Computed values

Calculations on the gas-phase dissociative ionization e⁻ + SnMeF → SnF⁺ + CH3 + 2 e⁻ with r2SCAN-D4//ωB97X-D3(BJ) (remark: not checked against measurements) yield a reaction threshold energy from thermochemistry at 0 K of 9.57 eV.
Calculations on the gas-phase ion-pair formation e⁻ + B(vinyl)Cl2 → BCl2⁺ + C2H3⁻ + e⁻ with CCSD(T)//ωB97X-D3(BJ) (remark: not checked against measurements) yield a reaction threshold energy from thermochemistry at 0 K of 11.64 eV.
With CCSD(T)//ωB97X-D3(BJ), we obtain for formation of the AsH3⁺ fragment ion via e⁻ + In(AsH3) → In + AsH3⁺ + 2e⁻ in the gas phase (remark: not checked against measurements) a reaction threshold energy from thermochemistry at 0 K of 9.67 eV.
Calculations on the gas-phase dissociative ionization e⁻ + tBuCHO → tBu⁺ + HCO + 2 e⁻ (parent molecule: 2,2-dimethylpropanal) with PBE0-D3(BJ)//ωB97X-D3(BJ) yield a reaction threshold energy from thermochemistry at 0 K of 10.00 eV.
With B2GP-PLYP-D3(BJ)//ωB97X-D3(BJ), we obtain for the gas-phase dissociative ionization e⁻ + SiH2Et2 → SiHEt2 + H⁺ + 2 e⁻ (remark: not checked against measurements) a reaction threshold energy from thermochemistry at 0 K of 17.45 eV.
With B2GP-PLYP-D3(BJ)//ωB97X-D3(BJ), we obtain for the reaction SiHFCl(g) + e⁻ → SiFCl⁺(g) + H(g) + 2e⁻ (remark: not checked against measurements) a reaction threshold energy from thermochemistry at 0 K of 11.87 eV.
With ωB97M-V//ωB97X-D3(BJ), we obtain for the gas-phase dissociative ionization e⁻ + C2F3Cl → CFClCF + F⁺ + 2 e⁻ (parent molecule: chlorotrifluoroethylene) a reaction threshold energy from thermochemistry at 0 K of 22.92 eV.
Calculations on the gas-phase dissociative ionization e⁻ + VMe4 → VMe3 + CH3⁺ + 2 e⁻ with ωB97M-V//ωB97X-D3(BJ) (remark: not checked against measurements) yield a reaction threshold energy from thermochemistry at 0 K of 11.88 eV.
With r2SCAN-D4//ωB97X-D3(BJ), we obtain for the gas-phase ion-pair formation e⁻ + BH2Ph → BHPh⁺ + H⁻ + e⁻ (remark: not checked against measurements) a reaction threshold energy from thermochemistry at 0 K of 10.19 eV.
With r2SCAN-D4//ωB97X-D3(BJ), we obtain for the reaction CoCl2(g) + e⁻ → CoCl⁺(g) + Cl(g) + 2e⁻ (remark: not checked against measurements) a reaction threshold energy from thermochemistry at 0 K of 13.04 eV.
With CCSD(T)//ωB97X-D3(BJ), we obtain for dissociative electron capture by gaseous GaF3(CO) to form the GaF3⁻ anion and neutral CO (remark: not checked against measurements) a reaction threshold energy from thermochemistry at 0 K of -1.27 eV.
Calculations on the gas-phase dissociative electron attachment e⁻ + SiH2(tBu) → SiH2 + tBu⁻ with B2GP-PLYP-D3(BJ)//ωB97X-D3(BJ) (remark: not checked against measurements) yield a reaction threshold energy from thermochemistry at 0 K of 2.54 eV.
Calculations on the gas-phase dissociative ionization e⁻ + Mo(NtBu)H → MoH⁺ + NtBu + 2 e⁻ with B2GP-PLYP-D3(BJ)//ωB97X-D3(BJ) (remark: not checked against measurements) yield a reaction threshold energy from thermochemistry at 0 K of 11.88 eV.
With r2SCAN-D4//ωB97X-D3(BJ), we obtain for the gas-phase dissociative ionization e⁻ + GaF3(NHMe2) → GaF3 + HNMe2⁺ + 2 e⁻ (remark: not checked against measurements) a reaction threshold energy from thermochemistry at 0 K of 9.81 eV.
With B2GP-PLYP-D3(BJ)//ωB97X-D3(BJ), we obtain for the gas-phase dissociative ionization e⁻ + 1,3-C4F6 → CF2CFCFCF + F⁺ + 2 e⁻ (parent molecule: hexafluoro-1,3-butadiene) (remark: this method's mean absolute error is over its lab check's limit) a reaction threshold energy from thermochemistry at 0 K of 22.80 eV.
Calculations on the gas-phase dissociative electron attachment e⁻ + ZrCp(OH) → Zr(OH)⁻ + Cp with B2GP-PLYP-D3(BJ)//ωB97X-D3(BJ) (remark: not checked against measurements; spin-contaminated) yield a reaction threshold energy from thermochemistry at 0 K of 4.38 eV.
With ωB97M-V//ωB97X-D3(BJ), we obtain for the dissociative (e,2e) ionization of gas-phase WCl5(AsH3) to AsH3⁺ and neutral WCl5 (remark: not checked against measurements) a reaction threshold energy from thermochemistry at 0 K of 10.19 eV.
Calculations on the gas-phase dissociative electron attachment e⁻ + Ni(NH2) → Ni + NH2⁻ with ωB97M-V//ωB97X-D3(BJ) (remark: not checked against measurements; the double hybrid and the other functionals disagree) yield a reaction threshold energy from thermochemistry at 0 K of 2.17 eV.
With B2GP-PLYP-D3(BJ)//ωB97X-D3(BJ), we obtain for the loss of S⁻ from MnS2 on gas-phase electron attachment to leave neutral MnS (remark: not checked against measurements) a reaction threshold energy from thermochemistry at 0 K of 0.86 eV.
With PBE0-D3(BJ)//ωB97X-D3(BJ), we obtain for the gas-phase dissociative ionization e⁻ + WOCl2 → WOCl⁺ + Cl + 2 e⁻ (remark: not checked against measurements; a ground state's spin is unsure) a reaction threshold energy from thermochemistry at 0 K of 13.17 eV.
Calculations on the gas-phase dissociative ionization e⁻ + SiF3(Me-amd) → SiF3⁺ + Me-amd + 2 e⁻ (Me-amd: N,N'-dimethylacetamidinato) with ωB97M-V//ωB97X-D3(BJ) (remark: not checked against measurements) yield a reaction threshold energy from thermochemistry at 0 K of 13.80 eV.
Calculations on the gas-phase ion-pair formation e⁻ + S(OH)(OiPr) → S(OH)⁻ + OiPr⁺ (rearranged) + e⁻ with ωB97M-V//ωB97X-D3(BJ) (remark: not checked against measurements) yield a reaction threshold energy from thermochemistry at 0 K of 6.81 eV.
With ωB97M-V//ωB97X-D3(BJ), we obtain for the gas-phase dissociative ionization e⁻ + SbH2(tBu) → SbH2 + tBu⁺ + 2 e⁻ (remark: not checked against measurements) a reaction threshold energy from thermochemistry at 0 K of 8.65 eV.
With ωB97M-V//ωB97X-D3(BJ), we obtain for the gas-phase ion-pair formation e⁻ + ZnMe(tBu) → ZnMe⁻ + tBu⁺ + e⁻ (remark: not checked against measurements) a reaction threshold energy from thermochemistry at 0 K of 8.35 eV.